DFT results

According to r2SCAN, Na<sub>4</sub>Mg(SCN)<sub>6</sub> (P-31c) has a quadrupole coupling size (S) of 36.0 MHz and a highest NQR line (S) of 18.0 MHz.
At the HSE06 level, C13H16N2O9 (P21) shows a computed band gap of 4.77 eV.
According to r2SCAN, Ti<sub>3</sub>ZnCN (P-3m1) has a mean interband ε2 from 800 to 2500 nm of 38.
At the r2SCAN+U level, MoO(PO<sub>4</sub>) (P-1) shows a hole mass (at 4° from [10−1]) of 2.5 m_e, a hole mass (at 4° from [101]) of 18 m_e and a hole mass (at 4° from the normal to the ac plane) of 47 m_e.